Simulation summary

crystal & symmetry & case & theory & result & experimental value \\
\hline
Mg2CoZn2Ag & C2/m & - & PET-OMat-S (machine-learned potential) & lowest zone-center optical phonon frequency (negative if imaginary) 57.91 cm^-1 & - \\
V₂RuNiSn₂ & I4̄2d, tetragonal & on the lattice of Ta2RuNiSn2 & MACE-MPA-0 (machine-learned potential) & lowest zone-center optical phonon frequency (negative if imaginary) 68.60 cm^-1 & - \\
BaNiSnGe₂ & I4mm, tetragonal & - & PBEsol & lowest zone-center optical phonon frequency (negative if imaginary) 88.91 cm^-1; e-ph resistivity at 300 K (I ∥ ab) 14.78 μΩ·cm; ρ_ph(300 K) along c 25.89 μΩ·cm; EPC constant λ 0.336; mean free path l_e of conduction electrons at 300 K 9.680 nm & - \\
RbB₂NbO₆ & R3̄, rhombohedral & - & PBEsol & lowest zone-center optical phonon frequency (negative if imaginary) 74.67 cm^-1; direction-averaged optical dielectric constant 3.686; mean long-wavelength refractive index 1.920; optical birefringence (extraordinary minus ordinary) -0.364 & RbB2NbO6 (phase not stated): refractive index = 1.777 (at 589 nm, middle principal value) \\
Ga4AlP5 & I-4m2 & - & r²SCAN & lowest zone-center optical phonon frequency (negative if imaginary) 81.32 cm^-1; isotropic average of the lattice thermal conductivity tensor at 300 K 50.22 W/mK; basal-plane (⊥ c) lattice thermal conductivity at T = 300 K 58.35 W/mK; lattice thermal conductivity (κ_xx + κ_yy + κ_zz)/3 at 300 K with one isotope per element 52.38 W/mK & - \\
SrAuAg & P6̄m2, hexagonal & - & optB88-vdW & lowest zone-center optical phonon frequency (negative if imaginary) 54.92 cm^-1 & - \\
SrCd₃O₄ & Pm3̄m, cubic & - & PBEsol & lowest zone-center optical phonon frequency (negative if imaginary) 93.91 cm^-1 & - \\
NaBiOTe & P4/nmm, tetragonal & - & r²SCAN & lowest zone-center optical phonon frequency (negative if imaginary) -42.85 cm^-1 & - \\
Pb₄CdSTe₄ & R3̄m, rhombohedral & -1.6% biaxial strain in the (0001) plane & HSE06 & lowest zone-center optical phonon frequency (negative if imaginary) 26.63 cm^-1 & - \\
SrMgSeTe & R3m, rhombohedral & - & PBEsol & lowest zone-center optical phonon frequency (negative if imaginary) 89.50 cm^-1; direction-averaged optical dielectric constant 6.881; mean long-wavelength refractive index 2.623 & - \\
4H-ZnS & P63mc & +1.2% uniaxial strain along [11-20] & r²SCAN & lowest zone-center optical phonon frequency (negative if imaginary) 56.67 cm^-1; isotropic average of the lattice thermal conductivity tensor at 300 K 29.27 W/mK; basal-plane (⊥ c) lattice thermal conductivity at T = 300 K 30.04 W/mK; c-axis lattice thermal conductivity at 300 K 27.73 W/mK; lattice thermal conductivity (κ_xx + κ_yy + κ_zz)/3 at 300 K with one isotope per element 31.72 W/mK & unstrained ZnS (cubic, F-43m): thermal conductivity = 0.27 W/(cm K) (300 K); unstrained ZnS (wurtzite, P63mc): thermal conductivity = 27 W/(m K) (in the basal plane); unstrained ZnS (zincblende, F-43m): thermal conductivity = 26.5 W/(m K) (273 K) \\
hexagonal-diamond germanium & - & +1.2% biaxial strain in the (11-20) plane & optB88-vdW & lowest zone-center optical phonon frequency (negative if imaginary) 51.29 cm^-1 & - \\
Au2In3Sb & R3m & - & PBEsol & lowest zone-center optical phonon frequency (negative if imaginary) 32.75 cm^-1; e-ph resistivity at 300 K (I ∥ ab) 17.69 μΩ·cm; ρ_ph(300 K) along c 17.39 μΩ·cm; EPC constant λ 0.519; mean free path l_e of conduction electrons at 300 K 8.286 nm & - \\
Ge₃Ga₃Sb₃SeS₂ & P31m, trigonal & +2% uniaxial strain along [11-20] & rVV10 & lowest zone-center optical phonon frequency (negative if imaginary) 50.43 cm^-1 & - \\
Cr₆S & P3̄1m, trigonal & - & HSE06 & lowest zone-center optical phonon frequency (negative if imaginary) -160.9 cm^-1 & - \\
In₃Ga₂P₂Sb₃ & C2, monoclinic & - & r2SCAN+D3(BJ) & lowest zone-center optical phonon frequency (negative if imaginary) 61.31 cm^-1 & - \\